Q: What does r2SCAN+rVV10 give for hcp Er(0001)/monoclinic InTaO₄(010)?
A: The minimum atom–atom distance between film and substrate is 2.10 angstrom and the interface dipole potential step ΔV is -0.33 eV.

Task: estimate the r2SCAN+rVV10 result for cubic HfW₂(100)/orthorhombic Cd₂GeAs₄(001).
Answer: minimum atom–atom distance between film and substrate 2.53 angstrom and interface dipole potential step ΔV -0.34 eV